{"compound": "W2N", "space_group": "I41/amd", "system": "free-standing 0.38 nm thick (101) film, 6 atomic layers, both faces W-terminated and cut 0.94 Å above the next N/W layer, 300 K, current along [010]", "method": "PBEsol + non-self-consistent spin-orbit coupling on rescaled r2SCAN geometries", "remark": "not checked against measurements", "G_ball/W (ΔEF = -0.2 eV) [G₀/nm]": 2.73, "G_ball/W (ΔEF = -0.1 eV) [G₀/nm]": 2.64, "G_ball/W (ΔEF = +0.1 eV) [G₀/nm]": 3.47, "G_ball/W (ΔEF = +0.2 eV) [G₀/nm]": 3.33}
{"compound": "2H-WS2", "space_group": "P63/mmc", "system": "N on S's site next to a vacancy of W, 2H polytype, at the measured lattice, charge 0, Cs symmetry", "method": "PBEsol", "N–S bond length at the defect [Å]": 1.797}